Calculated properties

| formula | space group | system | functional | remark | result |
|---|---|---|---|---|---|
| amorphous In-Ga-O with In:Ga = 3:1 | - | O atom (bonded to 4 In; 2.70 Å from the defect) at interstitial H (charge -1; as a hydroxyl; nearest metals In at 2.6 Å, In at 2.6 Å, In at 2.9 Å, In at 3.2 Å and In at 3.5 Å) | HSE06 on r2SCAN geometries | such values missed their lab check; a learned potential made the glass; metals trap two of the electrons, and in HSE06 such forms are almost never as stable as charge +1 | quadrupole coupling C_Q of ¹⁷O 2.76 MHz |
| zinc-blende GaP | F-43m | As on Ga's site, net spin 0 μB at charge +2 and 1 μB at charge +1 | HSE06 | the same atoms are lower as another defect; such values missed their lab check | relaxation energy (charge +2, from the geometry of charge +1) 0.24 eV; Huang Rhys factor (charge +2, from the geometry of charge +1) 7.5; effective phonon energy (charge +2, along the +2/+1 configuration coordinate) 30 meV; relaxation energy (charge +1, from the geometry of charge +2) 0.24 eV; Huang Rhys factor (charge +1, from the geometry of charge +2) 7.9; effective phonon energy (charge +1, along the +2/+1 configuration coordinate) 30 meV |
| ordered AlSb$_{0.5}$As$_{0.5}$ | P$\bar{4}$m2, tetragonal | Ru$_\text{i}$, alloy with ordered site occupancies | r2SCAN+rVV10 | the spin is unsure; a lower state may be missing | unpaired electrons (charge +2) 0.0; unpaired electrons (charge +1) 1; unpaired electrons (charge 0) 2; local moment on the Ru atom (charge +1, in its PAW sphere) 0.82 μB; local moment on the Ru atom (charge 0, in its PAW sphere) 1.48 μB |
| H-covered Si(111) | - | reaction Si3H8(g) + H* → Si2H5* + SiH4(g) (exchange with a surface group; the molecule's Si atom gives one of its own H atoms to the leaving group, and takes the surface's) at a surface Si atom, 1.15 nm² cell | transition-state theory on HSE06-D3(BJ)//r2SCAN+rVV10 | not checked against measurements | log10 of the rate of crossing the barrier in s⁻¹ (from the gas at 1 Torr, per free site, 400 °C) -8.0; log10 of the rate of crossing the barrier in s⁻¹ (from the gas at 1 Torr, per free site, 600 °C) -5.8; log10 of the rate of crossing the barrier in s⁻¹ (from the gas at 1 Torr, per free site, 800 °C) -4.3; log10 of the rate of crossing the barrier in s⁻¹ (from the gas at 1 Torr, per free site, 1000 °C) -3.3; log10 of the rate constant of crossing the barrier in s⁻¹ (from the adsorbed state, 400 °C) -0.2; log10 of the rate constant of crossing the barrier in s⁻¹ (from the adsorbed state, 600 °C) 2.6 |
| AlAs | F$\bar{4}$3m, cubic | silicon on the arsenic sublattice at the Al-core 30° Shockley partial dislocation, Burgers vector 1/6⟨112⟩, line along ⟨110⟩, glide plane (111), core structure: glide set, with its core atoms paired along the line, one defect per 16.1 Å of line | r²SCAN | not checked against measurements | transition level above the bulk valence band (0/-1, in the bulk) 0.19 eV |
| 4H-SiC(000-1), with one H on each top C atom, after adsorbing 4.1 H per nm² | - | reaction 1/2 H2(g) → H(surface), 0.98 nm² cell | rev-vdW-DF2//r2SCAN+rVV10 | r2SCAN+rVV10 missed its lab check on metals; a rebuilt layer, which a real surface needn't reach; on the hexagonally stacked one of this polytype's two terraces | mean reaction energy (from zero up to this coverage) 0.36 eV; mean reaction energy (from 2.0 per nm² up to this coverage) 0.37 eV |
| near-interface O vacancy complexed with 2 F atoms at Al$_{2}$O$_{3}$/In$_{0.5}$Ga$_{0.5}$As(110) | - | 0.3 Å deep in amorphous Al$_{2}$O$_{3}$, taking interface 1, its contact with the top (110) face of In$_{0.5}$Ga$_{0.5}$As, as the origin | r²SCAN | one site in one model; includes a wider rearrangement of the stack; not checked against measurements | binding energy (positive if bound) relative to 2 separate atoms of interstitial F 5.6 Å into the amorphous Al2O3 (Fermi level at the VBM of In0.5Ga0.5As) -0.15 eV; binding energy (positive if bound) relative to 2 separate atoms of interstitial F 5.6 Å into the amorphous Al2O3 (Fermi level at mid-gap of In0.5Ga0.5As) -0.35 eV; binding energy (positive if bound) relative to 2 separate atoms of interstitial F 5.6 Å into the amorphous Al2O3 (Fermi level at the CBM of In0.5Ga0.5As) -0.54 eV |
| gaseous HfCpH3 | - | name: (cyclopentadienyl)trihydridohafnium | binary-encounter-Bethe (BEB) theory on G0W0 levels//ωB97X-D3(BJ) | not checked against measurements | total electron-impact ionization cross section at 70 eV 17.7 Å²; total electron-impact ionization cross section at 100 eV 17.0 Å²; total electron-impact ionization cross section at 200 eV 13.2 Å²; total electron-impact ionization cross section at 500 eV 7.62 Å²; total electron-impact ionization cross section at 1000 eV 4.60 Å² |
| θ-Al$_{2}$O$_{3}$ | - | Hf$_\text{Al}$-F$_\text{O}$, charge -1, spin 1/2, on the O site with 3 Al at a mean 1.83 Å and the Al site with 6 O at a mean 1.93 Å, about C1 symmetry, nucleus: O with 3 Al at 1.76 to 1.81 Å, 3.26 Å from the atom with the most spin | DD-PBE0 on HSE06 geometries | - | isotropic ¹⁷O hyperfine coupling a -44.7 MHz; axial ¹⁷O hyperfine coupling b (A∥ = a + 2b) -6.73 MHz; quadrupole coupling eQVzz/h of ¹⁷O 3.57 MHz; net spin on the atom (in its Voronoi cell) 0.046 electrons |
| beta-Si$_{3}$N$_{4}$ | - | O$_\text{i}$-P$_\text{Si}$, net magnetization 0 μB (q = +1), 1 μB (q = 0), metastable geometry for q = 0 | HISS | the pair isn't bound at some charges; such values missed their lab check | relaxation energy (charge +1, from the geometry of charge 0) 1.97 eV; Huang Rhys factor (charge +1, from the geometry of charge 0) 30; effective phonon energy (charge +1, along the +1/0 configuration coordinate) 62 meV; relaxation energy (charge 0, from the geometry of charge +1) 1.52 eV; Huang Rhys factor (charge 0, from the geometry of charge +1) 23; effective phonon energy (charge 0, along the +1/0 configuration coordinate) 62 meV |
| RuH$_{2}$(PF$_{3}$)$_{4}$ on Al-terminated RuAl(100) with a preadsorbed CH$_{3}$CH(CH$_{2}$)CH$_{3}$ density of 1.9 × 10¹⁴ cm⁻² | - | cell cross-section 1.61 nm^2 | rev-vdW-DF2 | this method missed its lab check on clean surfaces; an adsorbed state may be short-lived | adsorption energy (negative if bound) -0.87 eV |
| amorphous Ga-Zn-O with Ga:Zn = 5:1 | - | O atom (bonded to 3 Ga at 1.83 to 1.93 Å), pristine structure from quench run 3 | r2SCAN with semicore states | such values missed their lab check; a learned potential made the glass | quadrupole coupling C_Q of ¹⁷O 5.69 MHz |
| amorphous Ga2O3 | - | reaction Ga-O + NH3 → Ga-NH2 + H-O of one molecule with one Ga-O bond, at one 1.84 Å bond picked as typical, with the attacked Ga bonded to 4 O, and the leaving O to 3 Ga at angles of 114° and 114° to the bond, at the transition state | r2SCAN+rVV10 | a learned potential made the glass; other bonds change too; the attacked bond doesn't fully break | Bader charge of the attacked Ga 1.94 e; Bader charge of the leaving O -1.31 e; Bader charge of the molecule's N -1.34 e; Bader charge of the transferred H 0.60 e |
| InP | - | Re$_\text{In}$, net magnetization 1 μB (q = +1), 0 μB (q = 0) | HISS | such values missed their lab check | relaxation energy (charge +1, from the geometry of charge 0) 0.11 eV; Huang Rhys factor (charge +1, from the geometry of charge 0) 5.1; effective phonon energy (charge +1, along the +1/0 configuration coordinate) 18 meV; relaxation energy (charge 0, from the geometry of charge +1) 0.11 eV; Huang Rhys factor (charge 0, from the geometry of charge +1) 5.1; effective phonon energy (charge 0, along the +1/0 configuration coordinate) 19 meV |
| diffusion of the Mo vacancy in bulk tetragonal MoSi2 | - | - | r2SCAN+rVV10 | the same calculation in r2SCAN missed its lab check | migration barrier 5.95 eV |
| V_O + 2H defect close to the a-SiO$_{2}$/1L-MoS$_{2}$ interface | - | within non-crystalline SiO$_{2}$, 1.8 Å from interface no. 1 | r2SCAN+rVV10 | one site in one model; includes a wider rearrangement of the stack; not checked against measurements | binding energy (positive if bound) relative to 2 separate atoms of interstitial H 5.1 Å into the amorphous SiO2 (Fermi level at the VBM of monolayer MoS2) 1.48 eV |
| wurtzite ZnO:Ce with 2.08% cation-site substitution and 2.08% of cation sites vacant for charge compensation | - | cell and ions relaxed to zero stress, one Zn$_{46}$CeO$_{48}$ SQS cell, single ferroelectric domain | HSE06 | the same calculation in r2SCAN+rVV10 missed its lab check | piezoelectric constant d33 9.6 pm/V; piezoelectric constant d31 -4.5 pm/V; piezoelectric constant d15 -9.5 pm/V; piezoelectric constant d33,f of a clamped film (along c) 5.53 pm/V |
| Sb substituting for Si at the coincidence interface of Si-terminated CoSi2(111) with Ti(0001) | - | one solute atom per 0.86 nm², matched at 7:12 surface cells, rotated by 10.9°, Ti strained by -2.2% and -2.2% | RPBE | not checked against measurements; an idealized interface, with no sites tried inside the Ti; the partner has distorted; the interface was relaxed in a higher electronic state | segregation energy from a substitutional site in bulk CoSi2 (negative if bound) (most stable site) -0.53 eV |
| gas-phase dissociative ionization e⁻ + MoCl$_{5}$(py) → MoCl$_{5}$ + pyridine⁺ + 2 e⁻ | - | py: pyridine | ωB97M-V//ωB97X-D3(BJ) | not checked against measurements | thermochemical threshold energy at 0 K 10.23 eV |
| an extra N atom in amorphous Ru72B28 | - | in one cell, at the highest saddle of the easiest endless path, with nearby atoms B 1.57, Ru 2.01, Ru 2.01, Ru 2.02, Ru 2.04, Ru 2.49 Å away, without zero-point energy | RPBE on rescaled r2SCAN geometries | not checked against measurements; a most stable site has a host atom moved to another place, and a lower one may have been missed; an unconverged hop may be higher; for H in metallic glasses such barriers are mostly above the measured ones; a learned potential made the glass | activation energy of diffusion 1.43 eV |
| single Co interstitial in silicon-rich amorphous SiN:H with 13% H content | - | average of the lowest-energy sites of the cells | DD-PBE0 on r2SCAN geometries | not checked against measurements; the glass is a bond-switching model; charge or spin leaves the guest in some cells; this method may prefer other sites; an electronic state is unsure | transition level above valence band (+3/+2) 0.09 eV |
| HfO$_{2}$($\bar{1}$11) (monoclinic, hydroxylated, terminal OH 2.3/nm², bridging OH 2.3/nm²) | - | band of the rock of CH3 bonded to C (mixed with the twist of CH2 bonded to C and S; rock of CH2 bonded to C and S; one mode per cell) at the reacting site after the step OH* + EtSH → SEt* + H2O, supercell cross-section 1.3 nm² | r2SCAN+rVV10 | such values missed their lab check in r2SCAN+rVV10; the product may have lower forms | harmonic wavenumber 1044 cm-1; harmonic wavenumber with D in place of H 790 cm-1 |
| bilayer of SnSSe (Se-Sn-S from the bottom) on SnSSe (S-Sn-Se from the bottom) midway between AbC AbC and AbC BcA stacking | - | stacking order: bottom → top, anions: uppercase | HSE06-D3(BJ) on r2SCAN+rVV10 geometries | not checked against measurements; sensitive to the layer spacing, which this method didn't relax | energy relative to AbC AbC stacking 31.79 meV per unit cell |
| tetragonal GeO$_{2}$ | - | V$_\text{O}$-N$_\text{O}$, charge 0, spin 1/2, about C2v symmetry, nucleus: N with 3 Ge at 1.80 to 1.88 Å, part of the defect, 4.37 Å from the atom with the most spin | HSE06 | this charge is never the stable one | isotropic ¹⁴N hyperfine coupling a 46.1 MHz; axial ¹⁴N hyperfine coupling b (A∥ = a + 2b) 3.49 MHz; quadrupole coupling eQVzz/h of ¹⁴N -5.38 MHz; field-gradient asymmetry η 0.09; net spin on the atom (in its Voronoi cell) 0.075 electrons; net s spin on the atom (in its PAW sphere) 0.015 electrons |